compound & symmetry & case & method & remark & isotropic ¹¹⁵In hyperfine coupling a [MHz] & axial ¹¹⁵In hyperfine coupling b (A∥ = a + 2b) [MHz] \\
\hline
monoclinic IGZO & P2/m & Se on the O site (SeO), Ga and Zn ordered in rows, charge +1, spin 1/2, on the O site with 2 Ga and 2 Zn at a mean 2.03 Å, about Cs symmetry, nucleus: In with 6 O at 2.12 to 2.27 Å, 3.44 Å from the atom with the most spin & DD-PBE0 on HSE06 geometries & this charge is never the stable one; the isotropic part lacks core polarization & -30.7 & -0.62 \\